Calculated properties

monoclinic Ag$_{2}$SbGaTe$_{4}$ (space group C2) by HSE06 (remark: doubtful) → mean electron effective mass 0.36 m_e